crystal & case & method & remark & ΔE$_{elec}$ of reaction [eV] & ΔG at 200 °C with each gas at 1 bar [eV] & ΔG at 300 °C with each gas at 1 bar [eV] & ΔG at 400 °C with each gas at 1 bar [eV] \\
\hline
reaction 21 AlH3(N(CH3)3)(g) + 2 RhF6(g) → Rh2Al9(s) + 12 AlF(g) + 21 N(CH3)3(g) + 63/2 H2(g) & - & RPBE//rev-vdW-DF2 & this method missed its lab check, putting depositions too far uphill & -23.74 & -50.95 & -56.22 & -61.52 \\
reaction Ru(EtCp)2(g) + 1/3 CH3CH(CH3)OH(g) → Ru(s) + 1/3 CH3C(CH3)O(g) + 14/3 CH3CCH(g) & - & RPBE//rev-vdW-DF2 & this method missed its lab check, putting depositions too far uphill & 7.39 & 3.50 & 2.78 & 2.07 \\
reaction of MoO$_2$Cl$_2$ gas with 3 CH$_3$CH$_2$OH gas to form solid molybdenum, 3 CH$_3$CHO(g), 2 HCl(g) and 2 H$_2$O(g) & - & RPBE//rev-vdW-DF2 & this method missed its lab check, putting depositions too far uphill & 3.06 & 0.55 & 0.12 & -0.32 \\
reaction 1/2 CoSi(s) + SiH2I2(g) → 1/2 CoSi2(s) + 1/2 SiI4(g) + H2(g) & - & r2SCAN+rVV10//rev-vdW-DF2 & not checked against measurements & -0.19 & -0.37 & -0.40 & -0.43 \\
reaction Ir(acac)3(g) + 9 NH3(g) → Ir(s) + 9 HCN(g) + 6 CO(g) + 39/2 H2(g) & acac: acetylacetonate & rev-vdW-DF2 & this method missed its lab check, putting depositions too far uphill & 28.12 & 7.02 & 3.63 & 0.21 \\
the reaction 2 Ni(CH2CHCH2)Cp(g) + SiHCl3(g) + 3/5 H2(g) → Ni2Si(s) + 16/5 CpH(g) + 3 HCl(g) & - & rev-vdW-DF2 & this method missed its lab check, putting depositions too far uphill & 0.18 & -1.67 & -2.02 & -2.37 \\
reaction Ni(dmap)2(g) + 3 SiH2I2(g) → NiSi2(s) + CH3N(CH3)CH2C(CH3)O(g) + CH3CHCH2(g) + CH3NCH2(g) + SiI2(g) + H2(g) + H2O(g) + 4 HI(g) & dmap: 1-dimethylamino-2-propoxide & RPBE//rev-vdW-DF2 & this method missed its lab check, putting depositions too far uphill & 2.84 & -2.27 & -3.21 & -4.17 \\
reaction 1/2 TiSi2(s) + SiH2Cl2(g) → 2 Si(s) + 1/2 TiCl4(g) + H2(g) & - & rev-vdW-DF2 & this method missed its lab check, putting depositions too far uphill & -0.24 & -0.46 & -0.50 & -0.54 \\
the reaction PtF6(g) + 3 H2(g) → Pt(s) + 6 HF(g) & - & RPBE//rev-vdW-DF2 & this method missed its lab check, putting depositions too far uphill & -8.58 & -9.70 & -10.02 & -10.33 \\
the reaction Ni(acac)2(g) + SiH2Cl2(g) → NiSi(s) + 3 C2H2(g) + 4 CO(g) + 4 H2(g) + 2 HCl(g) & acac: acetylacetonate & rev-vdW-DF2 & this method missed its lab check, putting depositions too far uphill & 13.75 & 4.70 & 3.12 & 1.52 \\
the reaction W(CH3)6(g) + 2 SiH4(g) → WSi2(s) + 4 H2(g) + 6 CH3(g) & - & optB88-vdW//rev-vdW-DF2 & this method missed its lab check, putting depositions too far uphill & 6.54 & 1.23 & 0.27 & -0.69 \\
the reaction Rh(CH2CHCHCH2)Cp(g) + 19 O3(g) → Rh(s) + 9 CO2(g) + 9/2 H2(g) + 19 O2(g) + H2O(g) & - & optB88-vdW//rev-vdW-DF2 & this method missed its lab check, putting depositions too far uphill & -65.28 & -74.49 & -76.32 & -78.13 \\
net ALD reaction MoCl$_5$(g) + 13/4 SiH$_3$CH$_3$(g) → MoSi$_2$(s) + 13/4 CH$_4$(g) + 13/4 H$_2$(g) + 5/4 SiCl$_4$(g) & - & RPBE//rev-vdW-DF2 & this method missed its lab check, putting depositions too far uphill & -5.40 & -6.74 & -7.03 & -7.31 \\
net ALD reaction TiI₄(g) + 8 SiH₃Cl(g) → TiSi₂(s) + 12 H₂(g) + 2 SiI₂(g) + 4 SiCl₂(g) & - & RPBE//rev-vdW-DF2 & this method missed its lab check, putting depositions too far uphill & 7.87 & 1.98 & 0.89 & -0.21 \\
reaction Ru(acac)2(CO)2(g) + 6 Al(CH3CH(CH2)CH3)3(g) → RuAl6(s) + 2 CH3CCC(CH3)O(g) + 7 CH3CH(CH3)CH3(g) + 11 CH3C(CH2)CH3(g) + 2 CO(g) + H2(g) + 2 H2O(g) & acac: acetylacetonate & RPBE//rev-vdW-DF2 & this method missed its lab check, putting depositions too far uphill & 1.63 & -12.97 & -15.77 & -18.55 \\
reaction 5 MoO2Cl2(g) + 22 SiHCl3(g) → Mo5Si3(s) + 19 SiCl4(g) + H2(g) + 10 H2O(g) & - & optB88-vdW//rev-vdW-DF2 & this method missed its lab check, putting depositions too far uphill & -5.77 & -4.25 & -4.22 & -4.18 \\
reaction Ir(CH2CHCH2)3(g) + AlH3(N(CH3)3)(g) → IrAl(s) + 11/2 C2H4(g) + HCN(g) + 2 H2(g) & - & rev-vdW-DF2 & this method missed its lab check, putting depositions too far uphill & 0.94 & -4.30 & -5.27 & -6.25 \\
reaction Co(Me-amd)2(g) + 2 SiH4(g) → CoSi2(s) + HMe-amd(g) + CH3NCNCH3(g) + 1/2 C2H4(g) + 4 H2(g) & HMe-amd: N,N'-dimethylacetamidine, Me-amd: N,N'-dimethylacetamidinate & rev-vdW-DF2 & this method missed its lab check, putting depositions too far uphill & -1.39 & -3.51 & -3.92 & -4.33 \\
reaction RuSi(s) + SiH2Cl2(g) → 1/2 Ru2Si3(s) + 1/2 SiCl4(g) + H2(g) & - & rev-vdW-DF2 & not checked against measurements & -0.40 & -0.57 & -0.59 & -0.62 \\
reaction 3 Ir(acac)3(g) + 5/3 Si3H8(g) → Ir3Si5(s) + 9/2 CH3CHCH2(g) + 9 CH2CO(g) + 9/2 C2H4(g) + 9/2 CO2(g) + 20/3 H2(g) & acac: acetylacetonate & RPBE//rev-vdW-DF2 & this method missed its lab check, putting depositions too far uphill & 3.41 & -16.59 & -20.31 & -24.00 \\
reaction 27/4 CoSi2(s) + Co(CO)3(NO)(g) → 1/4 Si3N4(s) + 31/4 CoSi(s) + 2 SiO2(s) + 3 SiC(s) & - & RPBE//rev-vdW-DF2 & this method missed its lab check, putting depositions too far uphill & -12.98 & -11.04 & -10.65 & -10.26 \\
the reaction IrH(PF3)4(g) + SiH3CH3(g) → IrSi(s) + 4 PF3(g) + 3/2 H2(g) + CH4(g) & - & r2SCAN+rVV10//rev-vdW-DF2 & this method missed its lab check, putting depositions too far uphill & 1.16 & -2.16 & -2.79 & -3.42 \\
reaction 1/2 [RhCl(CO)2]2(g) + 4 SiH2Cl2(g) → RhSi(s) + 3 SiHCl3(g) + 2 CO(g) + 5/2 H2(g) & - & RPBE//rev-vdW-DF2 & this method missed its lab check, putting depositions too far uphill & -0.65 & -2.43 & -2.76 & -3.09 \\
reaction 13/5 Al(CH3CH(CH2)CH3)3(g) + Ni(CH2CHCH2)Cp(g) → NiAl(s) + 8/5 AlCp(g) + 39/5 CH3C(CH2)CH3(g) + 49/10 H2(g) & - & rev-vdW-DF2 & this method missed its lab check, putting depositions too far uphill & 5.03 & -3.66 & -5.19 & -6.72 \\